DFT results

A Zn atom (neighbours O at 1.89, 1.92, 1.95 and 2.08 Å; nearest metal Ga at 3.15 Å; 2.8 Å from the defect) at interstitial H (charge 0; as H on metal; nearest metals Zn at 1.7 Å, Ga at 2.1 Å, Zn at 2.8 Å, Ga at 3.2 Å and In at 3.4 Å) in melt-quenched amorphous InGaZnO4 (quench rate 3 K/ps) was studied in LAK on r2SCAN geometries (remark: a learned potential made the glass; this form is never the stable one in HSE06), where its integrated s spin density within the atom's PAW sphere equals -0.001 electrons, its p-orbital spin population in the atom's PAW sphere equals -0.001 electrons and its n_d↑ − n_d↓ in the atom's PAW sphere equals 0.001 electrons.